DFT results

[HSE06] WMo2Ge3Si3 (Cm), Nb substituting for Mo (next to 6 Ge and 4 Si), 1 in 6: energy of substitution = -0.11 eV
[r²SCAN] SrPd3Au2 (P6/mmm, hexagonal), neutral Sr self-interstitial, relative to the pure elements, supercell of 36 atoms: formation energy E_f = 0.05 eV
[r²SCAN] Sr5InAl8 (R-3m, rhombohedral), Ca incorporated on the Sr sublattice (18-fold site), substituted fraction x = 1/20: mean density of states in a window of roughly ±0.4 eV centred on EF = 0.416 states/eV per atom
[r²SCAN] CoPt2Al (P4/mmm, tetragonal) (remark: doubtful: the run may have ended in a false, metastable or unconverged electronic or spin state): mean density of states in a window of roughly ±0.4 eV centred on EF = 0.474 states/eV per atom, spin polarisation near the Fermi level = -56.97 %
[PBEsol] (001)-oriented TiPt2Zn2 surface (C2/m, monoclinic), 13.3-Å-thick slab: E_surf = 1.50 J m⁻²
[HISS] Sc2ZrCoCu2Al3 (Amm2): mean density of states in a window of roughly ±0.2 eV centred on EF = 0.639 states/eV per atom
[r²SCAN] (11-20)-oriented ordered Sc2Ga0.5Al0.5N surface (P-6m2, hexagonal), 8.0-Å-thick slab: mean density of states in a window of roughly ±0.2 eV centred on EF = 0.606 states/eV per atom
[revTPSS] ordered InP0.5As0.25Sb0.25 (I-42m, tetragonal), Si incorporated on the As sublattice, substituted fraction x = 1/4 (remark: doubtful: it includes the strain energy of another functional's geometry): energy of substitution = 1.40 eV
[LDA] TaPd2, (001) film, about 12 Å thick, with Ag for the outermost Pd: workfunction = 4.82 eV
[r²SCAN] VNbO4 (C2/c): maximum site-projected spin moment = 1.537 μ_B
[PBEsol] HfSeH2 (R-3m, rhombohedral), two-dimensional structure, 2 monolayers: directional harmonic mean hole mass ⟨1/mh*⟩⁻¹ = 0.564 m_e
[r²SCAN] Ba2Au (I4/mmm, tetragonal), neutral vacancy on the Ba sublattice, 27-atom simulation cell: mean density of states in a window of roughly ±0.4 eV centred on EF = 0.918 states/eV per atom
[HSE06] CuCdGaS3 (Cm, monoclinic): average electron effective mass = 0.18 m_e
[PBEsol] La5FeAg2 (Pbam, orthorhombic): formation energy from the elements = -0.09 eV per atom
[HSE06] ordered Sn0.4Si0.6 (Cm, monoclinic), Sb incorporated on the Sn sublattice (site 1 of 4), substituted fraction x = 1/12 (remark: doubtful: it includes the strain energy of another functional's geometry): energy of substitution = 0.77 eV
[r²SCAN] NbW6Mo (P4/mmm, tetragonal): lattice parameter along the a axis = 4.493 Å, lattice parameter c = 6.373 Å